Simulation summary

With r2SCAN, we obtain for the (11$\bar{2}$0) surface plane of Ag$_{2}$GaO$_{3}$ (silver gallium oxide) (P6$_{3}$/mcm) a work function of 5.7 eV.

With r2SCAN, we obtain for Zr$_{5}$Ge$_{4}$ (zirconium germanide) (P1) a bulk modulus of 124 GPa.

Calculations on the (100) surface plane of GaAl$_{2}$N$_{3}$ (gallium aluminum nitride) (Imm2) with r2SCAN yield a surface energy of 2.4 J/m2.

With r2SCAN+rVV10, we obtain for CuAlTe$_{2}$ (copper aluminum telluride) (Pna2$_{1}$) a formation energy of -0.4 eV/atom.

With r2SCAN+rVV10, we obtain for Na$_{3}$CoAu$_{2}$Sn$_{3}$ intermetallic (P$\bar{6}$2m) a density of 7.99 g/cm³, a cohesive energy of 3.13 eV/atom and a states at Fermi level of 0.445 per eV per atom.

Calculations on Ga$_{7}$RhO$_{12}$ (gallium rhodium oxide) (P$\bar{1}$) with HSE06 yield a density of 6.11 g/cm³ and an energy above competing phases of -1 meV/atom.

Calculations on the (11-20) surface of Ni3Al2Si3 (R-3m) (no spin) with r2SCAN yield a work function of 4.9 eV.

Calculations on TlHfO(AsO$_{4}$) (P4$_{1}$) with HSE06 yield a calculated least direct gap of 5.54 eV and a calculated band gap with spin-orbit coupling of 5.28 eV.

Calculations on ThRu$_{3}$ intermetallic (Cmcm) with r2SCAN yield a shear modulus of 57 GPa and a Young's modulus of 153 GPa.

Calculations on FrGaTe2 (I4/mcm) with r2SCAN+rVV10 yield a shear modulus of 11 GPa and a Young's modulus of 28 GPa.

Calculations on the (001) surface of Ti4Al2Bi (P4/nmm) with r2SCAN yield a work function of 3.5 eV.

With r2SCAN+rVV10, we obtain for Ba$_{2}$La$_{3}$Zn$_{4}$ intermetallic (I4/mmm) a density of 5.72 g/cm³, an energy above competing phases of 33 meV/atom, a cohesive energy of 2.89 eV/atom and a states at Fermi level of 0.81 per eV per atom.

With r2SCAN, we obtain for Ni$_{20}$Sn$_{3}$B$_{6}$ (nickel tin boride) (Fm$\bar{3}$m) a density of 8.95 g/cm³, an energy above competing phases of 11 meV/atom, a cohesive energy of 5.05 eV/atom and a states at Fermi level of 0.66 per eV per atom.

With r2SCAN, we obtain for Nb$_{5}$Ga$_{3}$Al$_{18}$ intermetallic (Cmmm) a bulk modulus of 126 GPa.

With r2SCAN, we obtain for Ta6IrGa3 (Amm2) a magnetic moment of 0.0 μB/atom.

Calculations on SiN (Cmc2$_{1}$) with r2SCAN yield a magnetic moment of 0.0 μB/atom.

With HSE06, we obtain for AgAlPo$_{2}$ (I$\bar{4}$2d) (remark: without spin-orbit coupling) a calculated band gap of 0.6 eV.

With r2SCAN, we obtain for TaVMo$_{4}$ intermetallic (Cmmm) a bulk modulus of 249 GPa.

With r2SCAN, we obtain for Rb$_{2}$SiBr$_{4}$ (P2$_{1}$/m) a shear modulus of 5 GPa and a Young's modulus of 14 GPa.

Calculations on Pt$_{2}$Nb$_{11}$N$_{10}$ (platinum niobium nitride) (R3m) with r2SCAN yield a formation energy of -1.2 eV/atom.

Calculations on BiAl(BO3)2 (C2) with HSE06 yield a calculated least direct gap of 6.17 eV.

Calculations on GdCuO$_{2}$ (gadolinium copper oxide) (R$\bar{3}$m) with r2SCAN yield a magnetic moment of 0.0 μB/atom.

Calculations on the (100) surface plane of ScIrO$_{4}$ (scandium iridium oxide) (P2$_{1}$/c) with r2SCAN yield an ionization potential of 5.5 eV.

With r2SCAN+rVV10, we obtain for LiB$_{4}$N$_{4}$ (C2/m) a formation energy of -1.2 eV/atom.